When a Nb substitutional on In (site 2 of 2) in monoclinic InVO<sub>4</sub> (C2/m) (1 of 4 replaced) is calculated with HSE06 hybrid DFT, the theoretical largest gap near E<sub>F</sub> is 1.996 eV, the theoretical HOMO-LUMO gap is 1.509 eV, the net spin magnetization integrated over the cell is 2 μ_B and the largest single-site spin moment (m<sub>max</sub>) is 0.707 μ_B.
When a neutral O vacancy defect (site 2 of 3) in SrPbSn<sub>2</sub>O<sub>6</sub> (Imm2) (30-atom simulation cell) is calculated with r2SCAN meta-GGA, the theoretical largest gap near E<sub>F</sub> is 1.133 eV and the theoretical HOMO-LUMO gap is 1.133 eV.